Formula & Space group & System & Theory & Remark & Theoretical bandgap energy [eV] \\
\hline
MgZn3Se2Te2 & P3m1 & at 4 GPa & r²SCAN0 & - & 2.85 \\
CrAlSe3 & Cmc21 & - & HLE17 & doubtful: the gap is so narrow that the bands may be crossed or inverted & 0.10 \\